At the r²SCAN+rVV10 level, AlSb (F-43m, no. 216) (temperature: 100) shows a maximum directional lattice thermal conductivity at 100 K from the Boltzmann transport equation with r2SCAN of 226.29 W/mK, a lattice contribution to the thermal conductivity at 100 K (directional average, single isotope per element, r2SCAN + BTE) of 263.21 W/mK, a r2SCAN BTE 4ph share of heat-carrying phonon scattering at T = 100 K of 4.7 %, a mean free path above which phonons carry half of the heat at 100 K (Boltzmann transport, r²SCAN) of 1815.4 nm, a r2SCAN phonon thermal conductivity in the a direction at 100 K from Boltzmann transport theory of 226.29 W/mK and a component of the lattice thermal conductivity tensor along b at 100 K (DFT-r2SCAN, BTE) of 226.29 W/mK.